DFT results

ordered TiS<sub>0.4</sub>Se<sub>1.2</sub>Te<sub>0.4</sub> in P3m1, no. 156, -1% biaxial strain in the (0001) plane
functional: r2SCAN+rVV10
remark: without LO-TO splitting
highest Γ-point phonon frequency: 371 cm^-1